Computed values

Crystal; Symmetry; Functional; Bulk modulus B_0 [GPa]
TaSi2P4; R3m, No. 160; r2SCAN+D4; 53
CdBa2AsP; Cmc21, No. 36; r2SCAN+rVV10; 42
Nb6HfBaRb6O21; R3, No. 146; r²SCAN; 109
FeNi2F6; P21/c, No. 14; r2SCAN+U; 120
AlIr2Sc; Fm-3m, No. 225; r²SCAN; 213
rutile-type vanadium(II) fluoride; -; r2SCAN+U; 106
Cu3Zn2S5; R3m; r²SCAN; 86
HfSnGeS4; Pnma; r2SCAN+rVV10; 38
AlMoNb2; P42/mmc, No. 131; r²SCAN; 188
monoclinic sodium antimony disulfide; C2/c, No. 15; r²SCAN; 26
Mn2ZnAl6Sb6Te3; R3; r2SCAN+rVV10; 53
BeIr3RuSi2; Pnma, No. 62; r²SCAN; 281